Relaxed structures from a DFT study of a regular Si-O bond near the interface of HfSiO4 on Si(001)

They can include metastable forms and reference structures, such as a clean host or a free molecule. Learned potentials proposed many of the starting structures, and made any amorphous part.

A reaction's end (H6Hf19O88Si123), relaxed in r2SCAN:
236
Lattice="10.8885 0 0 0 10.8885 0 -1.2979 0.0441 32.6726" pbc="T T T"
O 9.248 1.429 0.134
O 1.211 3.936 0.057
O 3.596 6.815 0.066
Si 0.257 5.223 0.448
Si 4.831 5.773 0.429
Si 5.633 10.246 0.438
Si 8.108 2.502 0.626
Si 7.438 8.649 0.614
Si 10.353 0.347 0.683
Si 2.286 2.883 0.74
Si 2.555 7.925 0.718
Si 9.334 4.181 1.725
Si 6.486 1.238 1.758
Si 6.457 6.872 1.785
Si 3.848 9.529 1.846
Si 3.851 4.149 1.895
Si 9.194 9.567 1.874
Si 1.047 1.412 2.037
Si 1.109 6.725 2.053
Si 5.196 2.683 3.143
Si 7.893 5.487 3.08
Si 10.563 8.171 3.214
Si 2.472 10.883 3.222
Si 7.861 0.023 3.272
Si 10.585 2.844 3.282
Si 5.13 8.148 3.272
Si 2.511 5.426 3.377
Si 6.569 4.083 4.49
Si 3.812 1.382 4.569
Si 9.23 1.421 4.594
Si 9.196 6.814 4.558
Si 1.086 9.521 4.561
Si 6.505 9.529 4.613
Si 1.086 4.099 4.678
Si 3.828 6.824 4.689
Si 10.619 0.028 5.91
Si 7.882 2.765 5.947
Si 5.223 5.424 5.935
Si 5.15 0.02 5.952
Si 2.449 2.705 5.975
Si 10.58 5.485 5.953
Si 2.428 8.193 5.979
Si 7.867 8.164 5.958
Si 1.08 1.351 7.33
Si 6.522 1.387 7.294
Si 3.827 4.088 7.293
Si 9.244 4.109 7.327
Si 1.057 6.832 7.314
Si 6.535 6.793 7.34
Si 9.256 9.546 7.272
Si 3.794 9.555 7.336
Si 2.447 5.46 8.631
Si 7.889 10.898 8.631
Si -0.281 2.733 8.677
Si 5.175 2.74 8.662
Si 7.896 5.45 8.714
Si -0.29 8.196 8.662
Si 5.157 8.171 8.682
Si 2.436 10.898 8.711
Si 3.829 1.391 10.029
Si 9.221 1.362 10.019
Si 1.111 4.105 10.013
Si 3.774 6.808 10.034
Si 9.258 6.841 10.043
Si 6.55 9.54 10.021
Si 6.515 4.081 10.059
Si 1.064 9.52 10.051
Si 5.195 0.025 11.373
Si 7.854 2.688 11.413
Si 2.495 2.773 11.38
Si -0.248 5.474 11.366
Si 5.144 5.46 11.396
Si 2.42 8.157 11.42
Si 7.891 8.182 11.415
Si -0.315 10.887 11.373
Si 1.104 1.374 12.629
Si 9.253 4.099 12.661
Si 3.835 9.548 12.701
Si 6.498 1.339 12.842
Si 3.834 4.113 12.82
Si 1.071 6.796 12.817
Si 6.496 6.819 12.753
Si 9.234 9.551 12.797
Si -0.234 2.737 13.941
Si 2.459 0.04 13.989
Si 7.859 5.393 14.031
Si 5.161 8.229 14.122
Si 5.163 2.734 14.227
Si 2.47 5.466 14.195
Si -0.316 8.168 14.159
Si 7.851 10.846 14.219
Si 9.321 1.423 15.322
Si 1.059 4.032 15.415
Si 9.091 6.814 15.425
Si 1.177 9.557 15.378
Si 3.68 1.378 15.501
Si 3.857 6.859 15.543
Si 6.613 4.061 15.561
Si 6.506 9.462 15.67
Si -0.08 0.181 16.606
Si -0.492 5.302 16.58
Si 5.616 5.845 16.703
Si 8.361 2.966 16.801
Si 2.743 8.52 16.818
Si 4.901 10.781 16.821
Si 2.033 2.454 16.885
Si 7.31 7.508 16.878
O 9.37 4.201 17.244
O 0.934 1.272 17.372
O 3.848 9.638 17.526
H 10.107 10.286 17.643
O 0.317 6.187 17.674
H 8.044 10.045 17.857
O 5.357 0.81 18.111
O 8.186 2.08 18.129
H 5.238 5.486 18.092
O 2.066 8.214 18.278
O 2.377 3.001 18.37
H 7.671 10.375 18.409
O 7.617 7.49 18.494
Hf 0.566 7.187 19.307
O 3.141 0.656 19.613
Si 4.775 1.009 19.604
O -0.345 0.476 19.84
O 9.891 8.582 19.771
Hf 3.179 9.428 19.885
Hf 8.822 1.766 19.983
Hf 1.506 2.111 19.973
O 9.804 5.91 20.014
O 4.139 7.746 20.091
O 5.075 2.462 20.219
O -0.129 3.28 20.152
O 4.313 5.06 20.247
O 7.468 0.457 20.349
O 1.925 6.273 20.327
O 1.25 9.244 20.324
Hf 8.223 7.307 20.365
O 8.313 3.677 20.474
Si -0.252 9.865 20.503
O 5.184 10.549 20.48
Si 9.712 4.418 20.732
Si 3.498 6.384 20.735
Si 4.228 3.632 21.002
O 2.687 3.18 21.091
O 7.575 9.014 21.264
Si 6.596 10.385 21.466
O 7.028 6.246 21.66
O 1.375 0.96 21.883
O 3.151 9.767 22.049
O 9.322 1.681 22.125
O -0.64 9.922 22.068
O 9.965 4.757 22.305
O 3.605 6.58 22.316
O 9.276 7.38 22.354
O 4.893 3.89 22.493
O 5.718 9.26 22.616
Si 2.655 0.306 22.71
O 6.906 0.567 22.696
O 3.829 1.359 22.911
Si 8.01 1.679 23.143
Si 9.648 6.057 23.231
Hf 7.328 8.018 23.196
Hf -0.191 0.407 23.319
Hf 6.536 5.054 23.328
Hf 4.112 8.201 23.326
O 7.318 3.118 23.381
O 5.72 6.977 23.902
O 2.067 8.003 24.025
O 8.233 5.91 24.056
O 1.844 10.913 24.101
Hf 4.568 2.687 24.193
O 0.022 6.209 24.202
O 8.904 1.008 24.367
O 7.833 9.146 24.666
Si 1.333 6.83 24.891
O 5.662 1.31 25.022
O -0.238 10.027 24.956
O 5.609 4.393 25.166
O 2.429 5.67 25.211
O 3.967 9.219 25.167
O 3.004 3.12 25.32
Hf 1.742 9.443 25.727
Hf 8.858 10.325 25.801
Si 2.52 4.393 26.203
O 0.966 7.69 26.214
Si 5.904 1.102 26.583
Si 4.527 9.272 26.692
O 7.442 0.685 26.919
O 1.062 4.277 26.93
O -1.058 1.18 26.954
O 5.653 8.167 27.062
O 5.06 10.732 27.088
Hf 5.706 4.428 27.21
O 1.203 10.635 27.223
O 5.621 2.5 27.307
O 3.582 4.612 27.442
O 8.98 9.175 27.407
O 3.159 9.104 27.526
O 7.625 4.72 27.731
Si 0.206 0.781 27.824
O 1.13 2.019 28.398
O 5.186 6.146 28.64
Si 5.8 7.653 28.62
Hf 8.404 1.1 28.679
Hf 0.598 4.098 28.778
O 9.567 3.211 28.885
Si 8.472 8.893 28.906
Si 8.645 4.604 28.982
O 7.384 7.679 28.997
O 3.54 0.85 29.058
O -0.924 5.615 29.053
O -0.592 0.305 29.188
O 5.249 3.811 29.544
O 7.837 10.268 29.467
Si 2.313 1.699 29.577
O 1.619 5.72 29.635
O 4.907 8.569 29.586
Hf 3.679 5.047 29.695
Hf 3.349 9.781 29.661
O 7.172 2.078 29.785
O -1.087 8.511 29.822
O 2.408 3.312 29.893
O 1.617 8.774 29.923
O 7.722 4.557 30.326
Si 6.547 3.405 30.428
Hf 0.178 7.018 30.394
O 1.58 0.669 30.605
Hf 0.198 10.101 30.739
O 3.981 5.388 31.584
O 3.852 10.263 31.56
O -0.946 6.097 31.717
H 6.565 8.289 31.918
O 6.114 3.196 31.963
O -1.04 10.791 32.042
O 0.405 8.424 32.056
H 1.694 2.222 32.324

A reaction's end (H6Hf19O88Si123), relaxed in r2SCAN:
236
Lattice="10.8885 0 0 0 10.8885 0 -1.2979 0.0441 32.6726" pbc="T T T"
O 9.241 1.435 0.132
O 1.197 3.944 0.055
O 3.587 6.819 0.062
Si 0.246 5.233 0.445
Si 4.823 5.779 0.43
Si 5.625 10.252 0.436
Si 8.1 2.507 0.625
Si 7.428 8.656 0.613
Si 10.347 0.354 0.678
Si 2.273 2.892 0.737
Si 2.549 7.931 0.719
Si 9.322 4.192 1.721
Si 6.474 1.247 1.754
Si 6.445 6.882 1.786
Si 3.838 9.539 1.843
Si 3.838 4.157 1.893
Si 9.185 9.576 1.869
Si 1.035 1.421 2.035
Si 1.097 6.734 2.05
Si 5.182 2.692 3.14
Si 7.88 5.496 3.079
Si 2.459 0.004 3.219
Si 10.55 8.18 3.211
Si 7.848 0.032 3.266
Si 10.571 2.855 3.278
Si 5.117 8.159 3.271
Si 2.497 5.435 3.374
Si 6.552 4.094 4.487
Si 3.796 1.393 4.566
Si 9.212 1.434 4.587
Si 9.181 6.826 4.555
Si 1.07 9.533 4.558
Si 6.491 9.542 4.609
Si 1.069 4.111 4.673
Si 3.812 6.836 4.684
Si 5.134 0.032 5.949
Si 10.599 0.041 5.902
Si 7.865 2.776 5.942
Si 5.204 5.436 5.929
Si 10.564 5.497 5.95
Si 2.431 2.718 5.97
Si 2.411 8.204 5.974
Si 7.851 8.176 5.953
Si 1.056 1.366 7.321
Si 6.504 1.401 7.29
Si 3.807 4.103 7.287
Si 9.225 4.122 7.321
Si 1.04 6.845 7.31
Si 6.515 6.808 7.333
Si 3.774 9.568 7.33
Si 9.236 9.563 7.268
Si 7.867 0.023 8.63
Si 2.426 5.471 8.629
Si 2.41 0.026 8.697
Si -0.304 2.746 8.673
Si 5.155 2.756 8.655
Si 7.874 5.465 8.704
Si -0.308 8.215 8.652
Si 5.136 8.183 8.678
Si 3.798 1.409 10.011
Si 9.195 1.379 10.017
Si 1.086 4.118 10.011
Si 3.753 6.822 10.032
Si 9.235 6.861 10.025
Si 1.044 9.541 10.044
Si 6.522 9.555 10.021
Si 6.492 4.101 10.052
Si -0.275 5.5 11.35
Si -0.338 0.014 11.369
Si 5.151 0.044 11.358
Si 7.825 2.709 11.408
Si 2.472 2.782 11.375
Si 5.123 5.476 11.396
Si 2.4 8.179 11.412
Si 7.869 8.193 11.405
Si 1.084 1.381 12.629
Si 9.226 4.13 12.644
Si 3.81 9.565 12.705
Si 6.441 1.364 12.819
Si 3.81 4.124 12.814
Si 1.042 6.824 12.799
Si 6.48 6.834 12.754
Si 9.208 9.562 12.787
Si -0.248 2.778 13.91
Si 2.417 0.034 14.006
Si 7.833 5.403 14.04
Si 5.158 8.259 14.122
Si 5.12 2.746 14.243
Si 2.451 5.502 14.164
Si -0.343 8.182 14.159
Si 7.793 10.864 14.166
Si 9.237 1.473 15.215
Si 1.039 4.089 15.384
Si 9.061 6.834 15.429
Si 1.124 9.563 15.414
Si 3.627 1.38 15.514
Si 3.846 6.879 15.514
Si 6.578 4.077 15.578
Si 6.498 9.506 15.681
Si -0.217 0.235 16.511
Si -0.524 5.314 16.576
Si 5.599 5.887 16.702
Si 1.954 2.491 16.85
Si 8.339 2.961 16.785
Si 2.732 8.493 16.829
Si 4.872 10.791 16.834
Si 7.301 7.553 16.892
O 0.726 1.422 17.201
O 9.35 4.194 17.225
O 3.849 9.612 17.539
H 9.928 10.405 17.579
O 0.292 6.167 17.687
O 5.337 0.816 18.122
O 8.221 2.029 18.09
H 5.2 5.538 18.088
H 1.777 10.724 18.178
O 2.121 8.091 18.297
H 1.35 10.142 18.341
O 2.328 2.929 18.365
O 7.617 7.534 18.506
Hf 0.593 7.119 19.34
Si 4.808 1.004 19.636
O 3.179 0.674 19.702
O 9.921 8.54 19.774
O -0.29 0.415 19.854
Hf 8.865 1.698 19.944
Hf 3.181 9.418 19.885
Hf 1.548 2.134 20.05
O 9.805 5.865 20.026
O 4.139 7.748 20.14
O 5.129 2.459 20.242
O -0.105 3.26 20.181
O 7.534 0.374 20.302
O 4.379 5.065 20.269
O 1.956 6.194 20.347
O 8.325 3.606 20.45
Hf 8.243 7.281 20.368
O 1.273 9.131 20.39
Si -0.22 9.807 20.531
O 5.228 10.532 20.48
Si 9.702 4.371 20.744
Si 3.52 6.363 20.764
Si 4.293 3.636 21.023
O 2.743 3.211 21.119
O 7.614 8.981 21.281
Si 6.639 10.358 21.449
O 7.06 6.215 21.67
O 1.399 0.961 21.912
O 9.354 1.65 22.105
O 3.181 9.769 22.058
O -0.61 9.888 22.092
O 9.939 4.717 22.319
O 3.621 6.555 22.346
O 9.306 7.356 22.352
O 4.939 3.883 22.519
O 5.754 9.247 22.616
Si 2.684 0.298 22.73
O 6.929 0.578 22.651
O 3.847 1.362 22.928
Si 8.041 1.672 23.121
Si 9.669 6.035 23.234
Hf 7.36 8.003 23.207
Hf -0.17 0.391 23.327
Hf 4.142 8.194 23.324
O 7.373 3.118 23.38
Hf 6.575 5.041 23.352
O 5.749 6.967 23.908
O 2.092 8 24.028
O 8.264 5.917 24.08
O 1.868 10.901 24.117
Hf 4.582 2.686 24.214
O 0.065 6.178 24.179
O 8.921 0.996 24.355
O 7.852 9.147 24.667
Si 1.358 6.82 24.884
O 5.687 1.305 25.02
O -0.221 10.022 24.969
O 5.633 4.382 25.18
O 2.457 5.667 25.217
O 3.993 9.21 25.163
O 3.014 3.113 25.337
Hf 1.758 9.43 25.734
Hf 8.873 10.326 25.804
Si 2.533 4.392 26.212
O 0.973 7.676 26.205
Si 5.919 1.097 26.584
Si 4.546 9.264 26.689
O 7.458 0.688 26.922
O 1.071 4.282 26.934
O -1.043 1.18 26.952
O 5.669 8.16 27.067
O 5.077 10.725 27.087
Hf 5.716 4.421 27.225
O 1.216 10.625 27.232
O 5.625 2.492 27.309
O 8.986 9.173 27.409
O 3.591 4.612 27.452
O 3.173 9.096 27.518
O 7.634 4.716 27.74
Si 0.22 0.778 27.823
O 1.143 2.02 28.395
Si 5.811 7.652 28.627
Hf 8.417 1.103 28.682
O 5.195 6.146 28.65
Hf 0.607 4.098 28.781
O 9.577 3.209 28.892
Si 8.48 8.895 28.909
Si 8.655 4.603 28.991
O 7.393 7.68 29.007
O 3.549 0.849 29.056
O -0.915 5.614 29.058
O -0.581 0.307 29.187
O 5.259 3.812 29.541
O 7.848 10.272 29.469
Si 2.322 1.7 29.576
O 1.627 5.721 29.639
O 4.915 8.573 29.587
Hf 3.685 5.05 29.699
Hf 3.355 9.781 29.658
O 7.18 2.079 29.785
O -1.077 8.515 29.822
O 2.417 3.312 29.895
O 1.623 8.776 29.924
O 7.731 4.556 30.334
Si 6.554 3.405 30.429
Hf 0.186 7.022 30.396
O 1.587 0.673 30.605
Hf 0.204 10.106 30.741
O 3.981 5.392 31.588
O 3.85 10.265 31.557
O -0.949 6.108 31.715
H 6.553 8.294 31.917
O 6.108 3.197 31.959
O -1.042 10.801 32.038
O 0.403 8.433 32.056
H 1.68 2.23 32.321

A reaction's end (H6Hf19O88Si123), relaxed in r2SCAN:
236
Lattice="10.8885 0 0 0 10.8885 0 -1.2979 0.0441 32.6726" pbc="T T T"
O 1.173 3.91 0.048
O 9.22 1.397 0.127
O 3.563 6.785 0.064
Si 0.234 5.207 0.44
Si 4.805 5.752 0.438
Si 5.615 10.225 0.452
Si 8.087 2.476 0.622
Si 7.406 8.615 0.615
Si 10.331 0.321 0.674
Si 2.246 2.856 0.732
Si 2.536 7.904 0.727
Si 9.307 4.157 1.719
Si 6.462 1.214 1.757
Si 6.425 6.846 1.795
Si 3.817 4.116 1.885
Si 3.826 9.504 1.852
Si 9.168 9.536 1.86
Si 1.013 1.385 2.036
Si 1.081 6.7 2.05
Si 5.156 2.648 3.137
Si 7.856 5.45 3.078
Si 10.522 8.135 3.205
Si 2.433 10.85 3.219
Si 10.547 2.814 3.278
Si 5.095 8.117 3.279
Si 7.831 10.875 3.262
Si 2.475 5.388 3.368
Si 6.526 4.046 4.483
Si 3.772 1.345 4.564
Si 9.191 1.386 4.585
Si 9.156 6.778 4.552
Si 1.041 9.484 4.551
Si 6.472 9.497 4.609
Si 1.048 4.064 4.672
Si 3.787 6.785 4.682
Si 7.835 2.721 5.935
Si 5.175 5.38 5.927
Si 10.537 5.445 5.945
Si 5.107 10.867 5.946
Si 10.571 10.874 5.9
Si 2.404 2.664 5.968
Si 2.376 8.147 5.962
Si 7.824 8.123 5.952
Si 1.031 1.304 7.316
Si 6.477 1.346 7.287
Si 3.78 4.045 7.286
Si 9.197 4.065 7.31
Si 1.011 6.789 7.306
Si 6.485 6.75 7.328
Si 3.74 9.504 7.314
Si 9.208 9.506 7.266
Si 2.393 5.41 8.624
Si -0.339 8.153 8.65
Si 7.832 10.85 8.627
Si -0.337 2.682 8.658
Si 5.124 2.692 8.654
Si 7.842 5.4 8.694
Si 5.089 8.116 8.663
Si 2.384 10.843 8.689
Si 3.774 1.33 10.005
Si 9.168 1.316 10.009
Si 1.054 4.045 9.994
Si 6.464 4.036 10.047
Si 3.721 6.75 10.032
Si 9.199 6.795 10.015
Si 1.019 9.472 10.04
Si 6.462 9.494 9.997
Si -0.315 5.416 11.33
Si 7.792 2.636 11.401
Si 2.438 2.699 11.35
Si 5.089 5.395 11.398
Si 2.368 8.104 11.413
Si 7.798 8.126 11.362
Si -0.359 10.843 11.357
Si 5.117 10.86 11.375
Si 1.065 1.317 12.633
Si 9.189 4.051 12.639
Si 6.439 6.772 12.746
Si 3.764 9.493 12.721
Si 9.129 9.505 12.711
Si 6.423 1.295 12.834
Si 3.787 4.003 12.796
Si 1.007 6.722 12.775
Si -0.284 2.704 13.91
Si 7.783 5.323 14.023
Si -0.475 8.08 14.03
Si 2.369 10.847 14.032
Si 2.417 5.359 14.125
Si 5.112 8.179 14.133
Si 7.803 10.814 14.173
Si 5.09 2.643 14.275
Si 9.242 1.421 15.276
Si 0.909 9.461 15.264
Si 1.016 3.973 15.394
Si 9.025 6.75 15.388
Si 3.778 6.741 15.459
Si 3.64 1.237 15.588
Si 6.547 4.021 15.587
Si 6.499 9.448 15.662
H 3.484 9.485 16.284
Si 2.499 8.379 16.543
Si -0.225 0.131 16.562
Si -0.491 5.306 16.557
Si 5.558 5.84 16.703
Si 8.35 2.973 16.797
Si 1.965 2.363 16.854
Si 7.299 7.497 16.876
Si 5.046 10.805 16.989
O 9.362 4.214 17.231
O 0.876 1.163 17.261
O 0.33 6.247 17.61
H 9.91 10.318 17.631
O 5.45 1.063 18.125
O 8.257 2.065 18.119
H 5.17 5.493 18.093
H 4.956 8.74 18.072
O 2.158 8.35 18.164
O 4.605 9.632 18.209
O 2.276 2.946 18.333
O 7.634 7.541 18.49
Hf 0.662 7.292 19.214
O 3.231 0.739 19.619
Si 4.863 1.134 19.634
O 9.969 8.643 19.75
O -0.237 0.538 19.847
Hf 8.907 1.806 19.973
Hf 1.555 2.16 20.032
O 9.874 5.972 19.984
Hf 3.303 9.534 20
O 4.206 7.806 20.131
O -0.068 3.335 20.161
O 7.594 0.46 20.337
O 5.149 2.575 20.277
O 4.368 5.14 20.288
O 1.982 6.35 20.255
O 1.338 9.296 20.291
O 8.378 3.72 20.446
Hf 8.301 7.354 20.355
Si -0.162 9.915 20.494
O 5.262 10.714 20.573
Si 9.768 4.482 20.709
Si 3.529 6.454 20.75
O 2.742 3.262 21.108
Si 4.282 3.72 21.053
O 7.634 9.051 21.266
Si 6.691 10.45 21.472
O 7.111 6.283 21.658
O 1.446 1.013 21.927
O 9.406 1.73 22.132
O 3.218 9.842 22.114
O -0.55 9.966 22.059
O -0.882 4.817 22.286
O 3.584 6.651 22.334
O 9.343 7.441 22.345
O 4.938 3.975 22.545
O 5.782 9.301 22.623
O 6.998 0.622 22.701
Si 2.722 0.382 22.774
O 3.885 1.446 22.943
Si 8.096 1.734 23.149
Si 9.712 6.115 23.218
Hf 7.39 8.061 23.187
Hf -0.128 0.441 23.334
Hf 6.618 5.097 23.339
O 7.401 3.172 23.387
Hf 4.181 8.242 23.352
O 5.775 7.007 23.89
O 8.304 5.978 24.06
O 2.127 8.057 24.059
O 1.904 0.092 24.155
Hf 4.627 2.757 24.239
O 0.091 6.251 24.184
O 8.977 1.058 24.379
O 7.888 9.193 24.657
Si 1.384 6.873 24.903
O 5.709 1.342 25.024
O -0.187 10.057 24.965
O 5.679 4.442 25.189
O 2.473 5.71 25.233
O 4.03 9.263 25.178
O 3.046 3.162 25.348
Hf 1.791 9.474 25.753
Hf 8.908 10.362 25.806
Si 2.55 4.432 26.226
O 0.998 7.723 26.226
Si 5.945 1.134 26.587
Si 4.578 9.304 26.706
O 7.485 0.726 26.919
O 1.09 4.306 26.944
O -1.017 1.201 26.968
O 5.692 8.188 27.076
O 5.111 10.762 27.104
Hf 5.74 4.461 27.236
O 5.64 2.532 27.302
O 1.228 10.633 27.268
O 9.004 9.201 27.407
O 3.609 4.65 27.464
O 3.202 9.132 27.526
Si 0.236 0.795 27.847
O 7.654 4.736 27.758
O 1.164 2.037 28.406
Si 5.83 7.679 28.637
Hf 8.433 1.119 28.69
O 5.214 6.174 28.663
Hf 0.623 4.111 28.791
O 9.592 3.22 28.908
Si 8.5 8.913 28.907
Si 8.67 4.612 29.011
O 7.415 7.698 29.009
O 3.577 0.87 29.071
O -0.902 5.624 29.069
O -0.569 0.329 29.209
O 5.273 3.834 29.543
O 7.862 10.286 29.47
Si 2.345 1.714 29.586
O 1.639 5.731 29.647
O 4.935 8.602 29.594
Hf 3.698 5.067 29.705
Hf 3.364 9.799 29.67
O 7.183 2.09 29.78
O -1.057 8.525 29.818
O 2.434 3.326 29.908
O 1.639 8.778 29.936
Si 6.559 3.41 30.434
O 7.742 4.557 30.352
Hf 0.193 7.024 30.408
O 1.61 0.67 30.6
Hf 0.22 10.106 30.747
O 3.987 5.386 31.598
O 3.847 10.259 31.571
O -0.945 6.095 31.717
H 6.521 8.25 31.917
O 6.103 3.18 31.959
O -1.041 10.786 32.038
O 0.4 8.425 32.063
H 1.647 2.191 32.315

A reaction's end (H6Hf19O88Si123), relaxed in HSE06:
236
Lattice="10.8885 0 0 0 10.8885 0 -1.2979 0.0441 32.6726" pbc="T T T"
O 1.199 3.934 0.098
O 3.598 6.814 0.099
O 9.253 1.423 0.163
Si 4.828 5.769 0.447
Si 0.251 5.223 0.474
Si 5.627 10.244 0.463
Si 8.112 2.497 0.639
Si 7.429 8.653 0.648
Si 10.353 0.341 0.709
Si 2.553 7.922 0.735
Si 2.278 2.884 0.768
Si 9.33 4.178 1.743
Si 6.486 1.236 1.773
Si 6.452 6.869 1.805
Si 3.847 4.149 1.915
Si 3.845 9.524 1.866
Si 9.188 9.569 1.901
Si 1.043 1.409 2.062
Si 1.105 6.727 2.072
Si 7.891 5.486 3.095
Si 5.195 2.682 3.156
Si 10.559 8.17 3.233
Si 2.471 10.881 3.24
Si 7.855 0.025 3.29
Si 10.58 2.844 3.299
Si 5.126 8.145 3.288
Si 2.508 5.427 3.392
Si 6.566 4.082 4.501
Si 3.811 1.381 4.58
Si 9.226 1.422 4.609
Si 9.193 6.812 4.571
Si 1.084 9.52 4.575
Si 6.501 9.527 4.625
Si 1.083 4.099 4.689
Si 3.824 6.824 4.704
Si 10.616 0.028 5.917
Si 5.221 5.422 5.942
Si 5.147 0.019 5.961
Si 2.447 2.705 5.982
Si 7.879 2.766 5.957
Si 10.578 5.485 5.962
Si 2.425 8.193 5.989
Si 7.865 8.163 5.966
Si 1.078 1.35 7.334
Si 6.52 1.387 7.299
Si 3.826 4.088 7.296
Si 9.242 4.11 7.333
Si 1.055 6.832 7.319
Si 6.533 6.792 7.345
Si 9.254 9.546 7.276
Si 3.791 9.555 7.342
Si 2.446 5.459 8.63
Si 7.888 10.898 8.631
Si -0.282 2.732 8.677
Si 5.173 2.74 8.663
Si 7.894 5.45 8.716
Si -0.292 8.197 8.662
Si 5.155 8.171 8.682
Si 2.433 10.899 8.713
Si 3.826 1.392 10.026
Si 9.219 1.363 10.015
Si 1.11 4.104 10.008
Si 3.773 6.809 10.03
Si 9.256 6.842 10.039
Si 1.062 9.52 10.05
Si 6.549 9.539 10.017
Si 6.513 4.081 10.057
Si 5.194 0.026 11.363
Si 7.853 2.688 11.407
Si 2.494 2.774 11.374
Si -0.249 5.474 11.355
Si 5.142 5.461 11.389
Si 2.42 8.158 11.413
Si 7.889 8.182 11.408
Si -0.317 10.888 11.367
Si 1.103 1.374 12.62
Si 9.252 4.101 12.647
Si 6.495 6.82 12.743
Si 3.836 9.549 12.689
Si 6.494 1.338 12.831
Si 3.835 4.114 12.81
Si 1.071 6.793 12.803
Si 9.231 9.551 12.787
Si -0.236 2.741 13.926
Si 2.461 0.041 13.974
Si 7.859 5.393 14.016
Si -0.317 8.164 14.138
Si 5.164 8.232 14.108
Si 5.164 2.736 14.214
Si 2.471 5.468 14.181
Si 7.844 10.844 14.203
Si 9.312 1.425 15.297
Si 1.06 4.034 15.397
Si 9.089 6.815 15.405
Si 1.177 9.551 15.35
Si 3.682 1.38 15.484
Si 6.617 4.062 15.543
Si 3.861 6.864 15.523
Si 6.504 9.46 15.66
Si -0.087 0.175 16.562
Si -0.491 5.305 16.557
Si 5.622 5.85 16.677
Si 8.364 2.966 16.784
Si 2.743 8.524 16.799
Si 4.896 10.782 16.808
Si 2.024 2.446 16.86
Si 7.316 7.509 16.865
O 9.372 4.201 17.208
O 0.932 1.259 17.311
O 3.84 9.643 17.506
H 10.103 10.291 17.609
O 0.305 6.187 17.659
H 8.046 10.059 17.808
O 5.349 0.804 18.103
O 8.198 2.095 18.12
H 5.234 5.485 18.061
O 2.07 8.213 18.256
O 2.354 2.979 18.351
H 7.666 10.394 18.352
O 7.63 7.491 18.477
Hf 0.578 7.182 19.287
O 3.15 0.659 19.614
Si 4.781 1.011 19.599
O -0.34 0.472 19.827
O 9.907 8.576 19.762
Hf 3.188 9.432 19.875
Hf 8.828 1.764 19.973
Hf 1.521 2.121 19.982
O 9.816 5.907 20.011
O 4.144 7.749 20.065
O 5.08 2.466 20.208
O -0.121 3.276 20.157
O 4.332 5.068 20.247
O 7.477 0.452 20.34
O 1.943 6.275 20.303
O 1.26 9.243 20.303
Hf 8.235 7.307 20.352
O 8.329 3.675 20.471
Si -0.239 9.863 20.489
O 5.193 10.556 20.476
Si 9.723 4.417 20.73
Si 3.509 6.392 20.719
Si 4.245 3.638 20.997
O 2.706 3.192 21.083
O 7.579 9.01 21.254
Si 6.607 10.384 21.456
O 7.049 6.25 21.659
O 1.382 0.965 21.879
O 3.158 9.773 22.044
O 9.325 1.673 22.119
O -0.621 9.921 22.051
O 9.975 4.761 22.3
O 3.612 6.608 22.295
O 9.283 7.381 22.344
O 4.907 3.889 22.489
O 5.729 9.261 22.61
Si 2.657 0.307 22.706
O 6.916 0.565 22.686
O 3.82 1.364 22.924
Si 8.017 1.675 23.137
Si 9.657 6.061 23.22
Hf 7.339 8.018 23.184
Hf -0.189 0.402 23.309
Hf 6.555 5.051 23.324
Hf 4.124 8.208 23.33
O 7.331 3.114 23.376
O 5.731 6.975 23.886
O 8.247 5.913 24.048
O 2.084 7.998 24.036
O 1.838 10.907 24.088
Hf 4.566 2.695 24.195
O 0.033 6.214 24.187
O 8.911 1.004 24.36
O 7.854 9.133 24.662
Si 1.334 6.831 24.893
O 5.658 1.323 25.026
O -0.239 10.036 24.95
O 5.621 4.393 25.162
O 2.421 5.671 25.227
O 3.961 9.222 25.178
O 3.009 3.132 25.325
Hf 1.735 9.447 25.723
Hf 8.857 10.321 25.8
Si 2.522 4.394 26.214
O 0.956 7.697 26.204
Si 5.904 1.107 26.583
Si 4.513 9.285 26.705
O 7.436 0.675 26.918
O 1.072 4.267 26.945
O -1.069 1.176 26.969
O 5.632 8.177 27.077
O 5.049 10.746 27.087
Hf 5.71 4.432 27.21
O 1.193 10.649 27.207
O 5.637 2.506 27.307
O 3.589 4.613 27.447
O 8.977 9.181 27.416
O 3.148 9.123 27.536
O 7.625 4.724 27.74
Si 0.199 0.777 27.832
O 1.118 2.013 28.416
O 5.18 6.147 28.645
Si 5.786 7.656 28.628
Hf 8.4 1.095 28.681
Hf 0.592 4.093 28.787
O 9.562 3.209 28.886
Si 8.467 8.894 28.911
Si 8.641 4.597 28.988
O 7.37 7.691 28.998
O 3.524 0.844 29.085
O -0.927 5.604 29.07
O -0.596 0.298 29.194
O 7.84 10.268 29.475
Si 2.296 1.693 29.594
O 5.253 3.816 29.56
O 4.891 8.561 29.598
Hf 3.677 5.04 29.711
O 1.61 5.711 29.651
Hf 3.341 9.78 29.688
O 7.173 2.078 29.786
O -1.096 8.503 29.832
O 2.4 3.307 29.897
O 1.605 8.784 29.938
O 7.723 4.55 30.331
Si 6.551 3.399 30.436
Hf 0.166 7.01 30.41
O 1.564 0.669 30.623
Hf 0.183 10.096 30.753
O 3.966 5.383 31.6
O 3.847 10.259 31.587
O -0.944 6.09 31.74
O 6.128 3.186 31.971
H 6.56 8.295 31.953
O 0.41 8.415 32.066
O -1.041 10.776 32.075
H 1.675 2.228 32.342
